Simulation summary

crystal  space group  system  method  remark  net magnetic moment of the simulation cell (spin only) [μB]
YSc2Ga3N6  C2/m  neutral Ga vacancy (site 1 of 2), 36-atom cell  DSH  doubtful  3